Calculated properties

the reactant complex of the gas-phase protolysis Pt(CH3)(OH)(CO)2 + H2O → Pt(OH)2(CO)2 + CH4, singlet by ωB97X-D3(BJ) => entropy change from the isolated reactants at 298 K and 1 bar -126.6 J/(mol K), net Hirshfeld charge on the first reactant moiety 0.09 e
amorphous gallium zinc oxide with an atomic Ga:Zn ratio of 1:1, Ga atom (bonded to 4 O and 1 H; to 4 O without the defect; 2.14 Å from the defect) at interstitial H (charge -1; as H on metal; nearest metals Zn at 1.6 Å, Ga at 2.1 Å, Ga at 2.4 Å, Zn at 3.0 Å and Zn at 3.1 Å) by HSE06 on r2SCAN geometries (remark: such values missed their lab check; a learned potential made the glass; usually not the lowest form at this charge) => ⁷¹Ga quadrupole coupling C_Q (eQV_zz/h) -21.2 MHz
interstitial O in amorphous In-Ga oxide (In:Ga = 2:1) by HSE06 (remark: a learned potential made the glass; not checked against measurements; it may sooner change its charge at some sites; a lower hop is often missed) => standard deviation over sites of the lowest single-hop barrier (charge -2, the spare oxide ion moves on) 0.30 eV
a-Al2O3 on a-InGaZnO4, O vacancy with added 2 Cl (charge 0; 0.4 Å into the amorphous InGaZnO4 from the interface; nearest its centre are Cl at 0.9 Å, Cl at 2.4 Å and Al at 2.5 Å) in a stack by PBEsol on HSE06 geometries (remark: atoms' shifts narrowly missed their lab check; one small model of the interface; includes a wider rearrangement of the stack) => defect-induced O 1s BE shift in the initial-state approximation (one atom, 3.9 Å from the defect center) -0.24 eV, initial-state ΔBE(In 3d) due to the defect (single atom, lower ΔBE of 2 site types 3.9 Å from defect center) 0.00 eV, defect-induced initial-state In 3d binding-energy shift for one atom 3.9 Å from the defect center (higher-valued of 2 site types at that distance) 0.75 eV, defect-induced Ga 2p BE shift in the initial-state approximation (one atom, 4.0 Å from the defect center) 0.06 eV, defect-induced O 1s BE shift in the initial-state approximation (one atom, 4.7 Å from the defect center) -0.09 eV, defect-induced Ga 2p BE shift in the initial-state approximation (one atom, 4.9 Å from the defect center) 0.03 eV
non-crystalline Al2O3 carrying 7.2 OH per nm² of surface, N atom (bonded to 2 C and Si) of intact adsorbed SiH2(NEt2)2, adsorbed at an areal density of 0.45/nm² by PBEsol ΔSCF on r2SCAN+rVV10 geometries (remark: not checked against measurements; one small patch, and a learned potential made the glass; the surface is metastable, as it has a lower form) => N 1s binding energy shift with respect to N bonded to 2 C and Si in vapour-phase SiH2(NEt2)2 0.16 eV
tetragonal AlTi (space group No. 123), Ar trapped at a vacancy of Al, Ar with 4 Ti and 4 Al neighbors, including vacancy formation, chemical potentials from gaseous Ar and pure Al by r2SCAN+rVV10 on rescaled r2SCAN geometries (remark: not checked against measurements; run without spin, though r2SCAN would give the crystal moments) => energy of solution ΔE_sol (ZPE not included) 6.80 eV, E_sol incl. r2SCAN ZPE 6.84 eV
near-interface O interstitial in SiO2/Si(001), 0.4 Å within the Si at interface 1, 2 Si bonding partners in the +2 state and 2 Si in the -2 state, E_F = VBM(Si), O2 molecule as reference by r2SCAN (remark: one site in one model; the defect moves or rebonds away from this site; not checked against measurements) => E_form(q = 0) -3.88 eV
amorphous 1:3:6 indium-gallium-zinc oxide, Zn atom (bonded to 4 O; 3.46 Å from the defect) at an O vacancy (charge 0; the missing O was bonded to 1 Ga and 3 Zn; nearest metals Ga at 1.4 Å, Zn at 1.7 Å, Zn at 1.8 Å, Zn at 2.5 Å and Zn at 3.5 Å) by r2SCAN (remark: such values missed their lab check; a learned potential made the glass) => ⁶⁷Zn NQCC (C_Q) 18.3 MHz, EFG tensor asymmetry 0.70
reaction SiH2I2* → SiH2I* + I* on Si-terminated NbSi2(10-12) precovered with 5.2 I per nm², lateral cell area: 1.53 nm² by optB88-vdW//rev-vdW-DF2 (remark: the same calculation in rev-vdW-DF2 missed its lab check on clean surfaces' barriers; a lower path, on which other bonds change too, may exist) => apparent activation barrier, referenced to the gas-phase reactant 0.36 eV
homogeneous gas reaction in which GeH2Cl2 and SiH4 swap ligands to yield GeH3Cl and SiH3Cl by transition-state theory with Eckart tunneling on CCSD(T)//ωB97X-D3(BJ) (remark: not checked against measurements; its basis overbinds saddles with such heavy atoms, so the barrier is probably too low) => log10 k at 100 °C (high-pressure limit, k in cm³ molecule⁻¹ s⁻¹) -36.9, log10 k at 200 °C (high-pressure limit, k in cm³ molecule⁻¹ s⁻¹) -31.8, log10 k at 300 °C (high-pressure limit, k in cm³ molecule⁻¹ s⁻¹) -28.4, log10 k at 400 °C (high-pressure limit, k in cm³ molecule⁻¹ s⁻¹) -26.0
bare Co(0001), I atom (bonded to 3 Co of the surface; one of 4 alike) of reacted SiI4 (split into Si (on Co) and 4 × I (on Co)), coverage 1.19 per nm² by PBEsol ΔSCF on r2SCAN+rVV10 geometries (remark: its lab check passed, but had no case like this; other products may be lower) => BE(I 3d5/2) relative to the Fermi edge with single-line experimental calibration 619.53 eV
trimethylsilylated amorphous SiO2 (2.1 OSi(CH3)3 nm⁻², 2.1 OH nm⁻²), etch step (*O)3Si(OSi(CH3)3) + H2O(g) → (*O)2Si(OH)(OSi(CH3)3) + *OH (H2O breaking the Si-O back bond), four-coordinate Si site, Si-O = 1.59/1.61/1.65/1.65 Å in the initial state, 1.65 Å bond dissociates, 1.45 nm² periodic cell by r2SCAN+rVV10 (remark: this method missed its lab check on barriers; one patch of a glass that a learned potential made; one site of one small amorphous model) => energy barrier from the adsorbed reactants to the transition state 1.15 eV, relative TS energy (separated reactants = 0) 0.78 eV, reverse activation barrier 1.92 eV
sulfur-doped c-BN (F-43m) (S on 1.56% of N sites, 1.3×10²¹ S atoms per cm³), regularly spaced neutral dopants, constrained to the pristine r2SCAN cell, no SO coupling by HSE06 on r2SCAN geometries (remark: this method missed its lab check) => calculated Δ(E_C − E_V) of the pristine host with the same density n of jellium-compensated electrons -0.063 eV, optical effective mass m*_opt of the dopant-free host with as many extra electrons and a uniform neutralizing background 0.400 mₑ, bare plasma energy of the jellium-doped host at the same electron density 2.14 eV
Sb2Te3, recoiling Te atom, tetradymite structure, 3 bonded Sb neighbours, 140-atom simulation cell, 0 K, lattice from r2SCAN+rVV10, PKA velocity along [-1 0.34 0.66 -0.45], misaligned 100° from the nearest bond direction, straight-line closest approach 1.7 Å to the Te atom 3.5 Å downstream by r2SCAN molecular dynamics => largest single-atom E_kin excluding the struck atom, following a recoil of 17.2 eV 5.1 eV, largest single-atom E_kin excluding the struck atom, following a recoil of 20.6 eV 5.9 eV, largest single-atom E_kin excluding the struck atom, following a recoil of 22.6 eV 6.4 eV, largest single-atom E_kin excluding the struck atom, following a recoil of 24.8 eV 7.9 eV
AlSb (space group F-43m), Sb on Al's site at the Al core of the 90° Shockley partial, Burgers vector 1/6⟨112⟩, line along ⟨110⟩, glide plane (111), core structure: glide set, with the double-period reconstruction, one defect per 17.5 Å of line by r2SCAN (remark: this method missed its lab check in Si; includes the potential of a charged line, which depends on the cell) => E_b to the dislocation (E_b > 0 attractive), E_F − E_VBM = 0.31 eV 1.70 eV, E_b to the dislocation (E_b > 0 attractive), E_F − E_VBM = 0.85 eV 1.23 eV
β-Si3N4(0001) functionalized with NH2 at 6.0/nm² and NH at 6.0/nm², band of the Si-N stretch of NH2 bonded to Si (mixed with the antisymmetric Si-N stretch of NH bonded to two Si; 3 modes per cell) at the reacting site after the step N-H* + N-Hf(NH2)3* → (N)2Hf(NH2)2* + NH3 (earlier: HfCl4 binds at N-H and loses Cl as HCl, then NH3 replaces the grafted group's Cl with NH2, releasing HCl (three times)), A_cell = 1.5 nm² by r2SCAN+rVV10 (remark: the product may have lower forms; less sure, as it couples to atoms that were held) => band composition (share of the assigned motion) 40 %
a free-standing (001) film of 6 cation layers cut from monoclinic (P21/c) ZrO2, 2×1 cell, bare, doped with 1 Sr for Zr and 1 O vacancy per 54 Å² cell, dopants in the middle layers by one-shot HSE06 on r2SCAN+rVV10 orbitals and geometries (remark: not checked against measurements; the doped film is only metastable) => solution energy relative to rock-salt SrO and monoclinic ZrO2 1.102 eV per Sr
*IrCl(CO)3 → *Ir(CO)3 + *Cl on NH*-precovered Ir(111), 5.8 NH* nm⁻², lateral cell area: 1.03 nm² by rev-vdW-DF2 (remark: the saddle has no imaginary mode on a rigid slab) => Ir-Cl bond length in the transition state (breaking bond) 4.13 Å, net atomic Bader charges summed over the adsorbate in the transition state -0.71 e, ZPVE correction to the forward barrier height -0.02 eV
Si, (Al_Si + Au_Si) complex, charge 0, spin 1, about C3v symmetry, nucleus: Si with 3 Si at 2.34 to 2.36 Å and 1 Au at 2.42 Å, 2.42 Å from the atom with the most spin, mean of 3 alike by r2SCAN on HSE06 geometries (remark: the ground state is unsure; the isotropic part lacks core polarization) => isotropic part of the ²⁹Si hyperfine tensor -36.2 MHz, anisotropic ²⁹Si hyperfine constant b (A∥ = a + 2b) -13.5 MHz
gas-phase dissociative ionization e⁻ + Ti(C5Me5)H3 → Ti(C5Me5)H2⁺ + H + 2 e⁻ by r2SCAN-D4//ωB97X-D3(BJ) (remark: not checked against measurements) => thermochemical threshold E_th(0 K) 8.80 eV
gaseous Fe(CO)3(thf), name: tricarbonyl(tetrahydrofuran)iron by G0W0@ωB97X-D3(BJ)//ωB97X-D3(BJ) (remark: not checked against measurements) => E_B of occupied level 7 (numbered from the HOMO, degenerate levels grouped) 13.0 eV, E_B of occupied level 8 (numbered from the HOMO, degenerate levels grouped) 13.3 eV, E_B of occupied level 9 (numbered from the HOMO, degenerate levels grouped) 13.5 eV, E_B of occupied level 10 (numbered from the HOMO, degenerate levels grouped) 13.6 eV, E_B of occupied level 11 (numbered from the HOMO, degenerate levels grouped) 13.8 eV, E_B of occupied level 12 (numbered from the HOMO, degenerate levels grouped) 13.8 eV
SiH2I2/CoSi(100) adsorption system (Co/Si-terminated, 3.4 CH2CHCH2/nm² preadsorbed), lateral cell area: 1.17 nm² by r2SCAN+rVV10//rev-vdW-DF2 (remark: the same calculation in rev-vdW-DF2 missed its lab check on clean surfaces; the layer rearranges into a higher form than its reference, and a lower one may exist; it may split as it lands; an adsorbate has partly split; an adsorbed state may be short-lived; the slab's lower magnetic state isn't used) => weakening of adsorption relative to the clean surface (positive if weaker) 0.91 eV
surface reaction CH3CH2CH3* → CH3CHCH3* + H* over θ-CuAl2(101) (Al/Cu termination) by harmonic transition-state theory on optB88-vdW//rev-vdW-DF2 (remark: the same calculation in rev-vdW-DF2 missed its lab check on barriers) => log10 k_fwd (s⁻¹) at 200 °C -2.8, log10 k_fwd (s⁻¹) at 300 °C -0.3, log10 k_fwd (s⁻¹) at 400 °C 1.6, log10 of the backward rate constant in site⁻¹ s⁻¹ at 300 °C and unit coverages 1.7, log10 of the reactive sticking coefficient at 300 °C -12.4
near-interface O interstitial in HfSiO4/Si(001), 0.5 Å into the Si from interface 2, lower (001) face of Si against HfSiO4, bonded to 3 Si at charge +2 and to 2 Si at charge -2 by HSE06 (remark: one site in one model; one charge is only metastable; its rebonding leaves an atom further out short of a bond; this method missed its lab check) => defect level (0/-1) above E_V of silicon 3.77 eV, energy from the 0/-1 defect level up to the conduction band minimum of silicon -2.64 eV, (0/-1) charge transition level above the VBM of amorphous HfSiO4 7.10 eV, CTL (0/-1) depth below the a-HfSiO4 CBM -1.20 eV, defect level (0/-2) above E_V of silicon 2.37 eV, energy from the 0/-2 defect level up to the conduction band minimum of silicon -1.24 eV
reaction Ru(acac)3(g) + 69/4 O2(g) → Ru(s) + 15 CO2(g) + 21/2 H2O(g), acac: acetylacetonate by RPBE//rev-vdW-DF2 (remark: this method missed its lab check, putting depositions too far uphill) => reaction energy without zero-point or thermal corrections -71.13 eV, reaction free energy at 200 °C with each gas at 1 bar -75.47 eV, reaction free energy at 300 °C with each gas at 1 bar -76.42 eV, reaction free energy at 400 °C with each gas at 1 bar -77.37 eV
orthorhombic HfO2 (space group No. 29), (C_O + Y_Hf) complex, charge 0, spin 1/2, on the O site with 4 Hf at a mean 2.18 Å, about C1 symmetry, nucleus: C with 1 O at 1.44 Å, 3 Hf at 2.21 to 2.38 Å and 1 Y at 2.59 Å, part of the defect and with the most spin by DD-PBE0 on HSE06 geometries (remark: the electron may be partly the host's own) => isotropic ¹³C hyperfine coupling constant 56.9 MHz, anisotropic ¹³C HFC A_aniso (A∥ = A_iso + 2A_aniso) 64.1 MHz, Voronoi spin population of the atom 0.656 electrons
reaction SiH4* → SiH3* + H* on Si-terminated tetragonal MoSi2(112) precovered with 3.6 (Cp) per nm², lateral cell area: 1.65 nm² by r2SCAN+rVV10//rev-vdW-DF2 (remark: not checked against measurements; the layer rearranges into a higher form than its reference, and a lower one may exist; the search may have missed a lower arrangement of the layer) => energy of reaction with all species adsorbed separately -0.47 eV
amorphous In-Ga oxide (In:Ga = 1:1), In atom (bonded to 5 O at 2.03 to 2.29 Å), defect-free, quenched sample 5 by r2SCAN with semicore states (remark: such values missed their lab check, which had only other elements; a learned potential made the glass) => ¹¹⁵In nuclear quadrupole coupling constant (C_Q) 211 MHz
amorphous 5:1:3 indium-gallium-zinc oxide, Zn atom (neighbours O at 1.96, 1.96 and 1.98 Å; H at 1.62 Å; nearest metal Zn at 2.69 Å; 1.62 Å from the defect) at an O vacancy holding one H (charge +1; as H on metal; the missing O was bonded to 3 In and 1 Zn; nearest metals Zn at 1.9 Å, In at 2.1 Å, In at 2.2 Å, In at 2.8 Å and Zn at 3.0 Å) by LAK ΔSCF on r2SCAN geometries (remark: not checked against measurements; a learned potential made the glass; without the cell's charged background, about 0.2 eV higher per unit of positive charge) => Zn 2p BE shift vs. mean Zn BE of the defect-free film 0.37 eV
dissociation of adsorbed SiH2I2 into SiHI2* and H* on Si-terminated TaSi2(10-12) bearing 3.9 N(CH3)2 per nm², lateral cell area: 1.53 nm² by rev-vdW-DF2 (remark: this method missed its lab check on clean surfaces' barriers; the surface itself rearranges; the layer rearranges into a higher form than its reference, and a lower one may exist; the barrier may be far too high, as the top wasn't joined to the reactant; no saddle, as the path falls straight to the products) => peak energy of the proposed pathway relative to the adsorbed products at infinite separation 0.80 eV
amorphous indium zinc oxide with an atomic In:Zn ratio of 1:3, Zn atom (neighbours O at 1.89, 1.95, 1.97 and 2.00 Å; nearest metal Zn at 2.77 Å), pristine, quenched model 5 by r2SCAN ΔSCF (remark: not checked against measurements; a learned potential made the glass) => Zn 2p BE shift vs. mean Zn BE of the defect-free film -0.04 eV
Pt at the Mo(110)/TiN(111) coincidence interface with Ti-terminated TiN, solute on the most open Mo site, one per 0.98 nm², 14:13 cell match, 0.8° rotation, TiN strain 0.2% and -2.7% by r2SCAN (remark: not checked against measurements; an idealized interface, with no sites tried inside the TiN) => E_seg vs. substitutional solute in bulk Mo (E_seg < 0: segregation favored) -0.95 eV